First-principles data

Calculations on BeCdHgSe3 (P3m1) (+1% biaxial strain in the (0001) plane) with GLLB-SC yield a hole effective mass (harmonic mean over directions) of 0.225 m_e. With PET-MAD-S 1.6 (machine-learned potential), we obtain for Zr2GeSb3 (#115) an elastic stiffness c44 of 51.35 GPa, a Poisson's ratio (Voigt–Reuss–Hill average) of 0.241, a speed of sound (longitudinal, polycrystalline) of 4.549 km s⁻¹, a polycrystalline transverse sound velocity of 2.658 km s⁻¹ and a Debye temperature from elastic constants of 309.6 K. With DFT-r2SCAN, we obtain for Os2BC3 (Fmm2) a B0 of 251 GPa. Calculations on Li2YScTe4 (#74) with DFT-PBEsol yield a ΔEf of -1.2 eV atom⁻¹.